Computed values

a mean-field microkinetic model on optB88-vdW//rev-vdW-DF2 (worse than guessing on published processes) predicts that thermal ALD of MoSi2 with MoI4 precursor followed by SiH4 co-reactant on MoSi2(10-11) (hexagonal phase, Si termination) (doses: 10 Pa for 2 s then 100 Pa for 10 s, with 5 s purges) (remark: this model missed its lab check; growth from the precursor alone may be false; saturation is unsure, as dense layers rebuild the surface; a dose's limit may be the assumed depth at some temperatures) has a lower limit of the ALD temperature window (scanned from 50 to 400 °C) of 175 °C and an ALD process window, max. temperature (50–400 °C scanned) of 175 °C. a mean-field microkinetic model on optB88-vdW//rev-vdW-DF2 (worse than guessing on published processes) predicts that thermal ALD of Ni2Si on Ni-terminated δ-Ni2Si(100) (axes b < a < c) from Ni(EtCp)2, then SiCl4, then H2 (doses: 10 Pa for 2 s then 100 Pa for 10 s then 100 Pa for 10 s, with 5 s purges) (remark: this model missed its lab check; growth from the precursor alone may be false; the model has no sink for the precursor's carbon, so any that stays limits growth) has a lower limit of the ALD temperature window (scanned from 50 to 400 °C) of 150 °C. a mean-field microkinetic model on optB88-vdW//rev-vdW-DF2 (worse than guessing on published processes) gives thermal atomic layer deposition of rhodium on Rh(211) using Rh(EtCp)(cod) followed by O3 and then H2 (doses: 10 Pa for 2 s then 100 Pa for 10 s then 100 Pa for 10 s, with 5 s purges, cod: 1,5-cyclooctadiene) (remark: this model missed its lab check; every site acts as a step edge in the model; the precursor already loosens a ligand as it lands; the model has no sink for the precursor's carbon, so any that stays limits growth; saturation is unsure, as dense layers rebuild the surface) a lower limit of the ALD temperature window (scanned from 50 to 400 °C) of 200 °C. a mean-field microkinetic model on rev-vdW-DF2 (worse than guessing on published processes) gives thermal ALD of Co on Co(0001) from CoCl2, then Si2H6 (doses: 10 Pa for 2 s then 100 Pa for 10 s, with 5 s purges) (remark: this model missed its lab check; growth may be false or begin too cold, as the functionals may put it too far downhill; some by-products' volatility is assumed; the precursor would condense; the film may be impure; near this end, growth may be false, as a reactant would probably just condense) a lower limit of the ALD temperature window (scanned from 50 to 400 °C) of 75 °C.